Computed values

1. otherwise H-terminated Ge(001)-(2×1), reaction AsH2C(CH3)3(g) → AsHC(CH3)3* + H* (dissociative adsorption) at the two atoms of one dimer (bare Ge and bare Ge), periodic surface cell, 2.56 nm²: transition-state theory on HSE06-D3(BJ)//r2SCAN+rVV10 (remark: r2SCAN+rVV10 missed its lab check on barriers) log k (base 10, s⁻¹) referenced to the adsorbed state, T = 300 °C 7.3, log k (base 10, s⁻¹) referenced to the adsorbed state, T = 400 °C 8.1, log k (base 10, s⁻¹) referenced to the adsorbed state, T = 500 °C 8.7
2. amorphous SiO2 with 4.1 OH per nm², reaction O-H* + O-AlMe(OiPr)* → (O)2Al(OiPr)* + CH4 (later ligand exchange; following O-H* + AlMe2(OiPr) → O-AlMe(OiPr)* + CH4; the grafted Al is bonded to one O and one OH of the surface), 1.45 nm² cell: transition-state theory on HSE06-D3(BJ)//r2SCAN+rVV10 (remark: r2SCAN+rVV10 missed its lab check on barriers; a higher saddle may lie on the way; one patch of a glass that a learned potential made) log10(k/s⁻¹) at 100 °C 0.1, log10(k/s⁻¹) at 200 °C 2.7, log10(k/s⁻¹) at 300 °C 4.4, log10(k/s⁻¹) at 400 °C 5.6
3. Si(100)-(2×1), with one Cl on each dimer atom, etch step (*Si)2SiCl2 + Cl(g) → (*Si)SiCl3 + *Si• (Cl• breaking the Si-Si back bond; once the site has reacted with 1 Cl2), 1.18 nm² cell: transition-state theory on rev-vdW-DF2//r2SCAN+rVV10 (remark: r2SCAN+rVV10 missed its lab check on barriers; includes the strain of a crowded layer; semilocal DFT tends to lower or remove radicals' barriers; the path was followed in a higher electronic state; the saddle may be that of another motion) common logarithm of the elementary-step rate constant in s⁻¹ at 25 °C, referenced to the adsorbed state 10.0, common logarithm of the elementary-step rate constant in s⁻¹ at 250 °C, referenced to the adsorbed state 10.9, common logarithm of the elementary-step rate constant in s⁻¹ at 600 °C, referenced to the adsorbed state 11.4
4. (0001) surface of β-Si3N4 with 6.0 NH2 nm⁻² and 6.0 NH nm⁻², etch step (*N)2(*NH)Si(NH2) + HF(g) + NH3(g) → (*N)(*NH)SiF(NH2) + *NH + NH3(g) (HF breaking the Si-N back bond (to *N), with NH3 as the proton's relay), 1.50 nm^2 surface supercell: transition-state theory on ωB97M-V//r2SCAN+rVV10 with a CCSD(T) cluster correction (remark: r2SCAN+rVV10 missed its lab check on barriers) common logarithm of the elementary-step rate constant in s⁻¹ at 25 °C, referenced to the adsorbed state -18.6, common logarithm of the elementary-step rate constant in s⁻¹ at 250 °C, referenced to the adsorbed state -5.4, common logarithm of the elementary-step rate constant in s⁻¹ at 600 °C, referenced to the adsorbed state 1.7
5. bare silicon (001) wafer surface, 2×1 reconstructed, reaction H2O(g) → OH* + H* (dissociative adsorption; OH goes to the Si atom and H to the Ge atom) at neighbouring atoms of two dimers in one row (bare Si and bare Ge), periodic surface cell, 2.36 nm²: transition-state theory on HSE06-D3(BJ)//r2SCAN+rVV10 (remark: r2SCAN+rVV10 missed its lab check on barriers; the adsorbed state is at another site; the path was followed in a higher electronic state) log k (base 10, s⁻¹) referenced to the adsorbed state, T = 400 °C 8.5, log k (base 10, s⁻¹) referenced to the adsorbed state, T = 600 °C 9.3, log k (base 10, s⁻¹) referenced to the adsorbed state, T = 800 °C 9.9, log k (base 10, s⁻¹) referenced to the adsorbed state, T = 1000 °C 10.2
6. clean Si(001)-2×1, with one Ga atom in the nearest like top site that isn't bonded to the site, reaction SiH3CH3(g) → SiH2CH3* + H* (dissociative adsorption) at the two atoms of one dimer (bare Si and bare Si), 2.36 nm² cell: transition-state theory on rev-vdW-DF2//r2SCAN+rVV10 (remark: r2SCAN+rVV10 missed its lab check on barriers) log k (base 10, s⁻¹) referenced to the adsorbed state, T = 800 °C 10.6, log k (base 10, s⁻¹) referenced to the adsorbed state, T = 1000 °C 10.8
7. clean wurtzite ZnO(10-10) surface, reaction HfCl3* → HfCl2* + Cl* (further dissociation; following HfCl4 → HfCl3* + Cl*; the grafted Hf is bonded to three O of the surface), periodic surface cell, 1.34 nm²: transition-state theory on HSE06-D3(BJ)//r2SCAN+rVV10 (remark: not checked against measurements) log10(k/s⁻¹) at 100 °C 12.0
8. (100) HfF4 surface, ligand transfer F* + Ga(NMe2)3 → NMe2* + GaF(NMe2)2, which hands NMe2 to a top Hf atom (originally bonded to 6 F), 1.52 nm^2 surface supercell: transition-state theory on ωB97M-V//r2SCAN+rVV10 (remark: r2SCAN+rVV10 missed its lab check on barriers; a higher saddle may lie on the way; a lower path may exist; the products lie above the transition state) common logarithm of the elementary-step rate constant in s⁻¹ at 150 °C, referenced to the adsorbed state 2.7, common logarithm of the elementary-step rate constant in s⁻¹ at 250 °C, referenced to the adsorbed state 4.5, common logarithm of the elementary-step rate constant in s⁻¹ at 350 °C, referenced to the adsorbed state 5.7